Calculated properties

| Formula | Symmetry | Method | Computed band gap [eV] |
|---|---|---|---|
| CsRbPoF$_{6}$ | F$\bar{4}$3m, cubic | r²SCAN | 5.5 |
| NaInSn | Pnma | r²SCAN | 0.0 |